DFT results

| Compound | Space group | Method | Remark | Calculated band gap [eV] |
|---|---|---|---|---|
| Ag2InAsS4 | Fmm2 | hybrid DFT (HSE06) | doubtful: the cells may differ in a second way, such as a distortion that only some of them made, so their differences needn't come from the stated change | 1.43 |